{"formula": "Sn2Ag3CuS4Se2", "sg": "P1", "xc": "PBE0", "calculated VBM–CBM gap [eV]": 1.47}
{"formula": "Cs3RbK2Sb2", "sg": "P3m1", "xc": "r²SCAN", "calculated direct band gap [eV]": 0.709}